PBE gives cubic C1 Mg1 Mn3 (Pm3̄m) a largest atomic moment of 2.11 μB, a magnetisation of 1.34 T, a size of the spin polarisation at Fermi level of 43 % and a lead of parallel spins over the best other order of 39 meV per magnetic atom.